Calculated properties

- a-InZnO (In:Zn = 2:1), Zn atom (with a share of the trapped electrons; neighbours O at 1.90, 2.07 and 2.13 Å; nearest metal In at 2.56 Å; 3.78 Å from the defect) at interstitial H (charge -1; as a hydroxyl; nearest metals Zn at 2.5 Å, Zn at 2.7 Å, In at 2.7 Å, In at 3.0 Å and In at 3.0 Å): r2SCAN (remark: a learned potential made the glass; the structure isn't a minimum in HSE06; it may ionize in a larger cell; metals trap two of the electrons, and in HSE06 such forms are almost never as stable as charge +1; includes a lasting rearrangement of the glass) gain of s electrons in the atom's sphere (relative to the same atom without the defect) 0.10
- ligand-exchange pathway from NbF₅ + GeH₄ to NbHF₄ + GeH₃F in the gas phase: transition-state theory with Eckart tunneling on ωB97M-V//ωB97X-D3(BJ) (remark: not checked against measurements) log10 of the reaction probability per collision (100 °C, high-pressure limit) -17.8, log10 of the reaction probability per collision (200 °C, high-pressure limit) -14.7, log10 of the reaction probability per collision (300 °C, high-pressure limit) -12.7, log10 of the reaction probability per collision (400 °C, high-pressure limit) -11.3
- the aqueous reaction H2O2 + Si(OH)3(OBF2) → BF2(OOH) + Si(OH)4, undissociated molecules at 1 mol/L in pure water, no explicit solvent: LC-ωPBE-D3(BJ)/SMD//B3LYP-D4 (remark: checked against only a few measurements) Gibbs energy of reaction at 25 °C 14.1 kJ/mol
- single Pt adatom at a square-microfacet (A-type) step on the Ir(111) surface: transition-state theory on PBEsol with r²SCAN+rVV10's prefactor (remark: the same calculation in r2SCAN+rVV10 missed its lab check on barriers) rate per path of hopping along the step's foot (25 °C) 0.0015 s⁻¹, rate per path of hopping along the step's foot (100 °C) 1.9 s⁻¹, rate per path of hopping along the step's foot (250 °C) 6300 s⁻¹, rate per path of hopping along the step's foot (400 °C) 570000 s⁻¹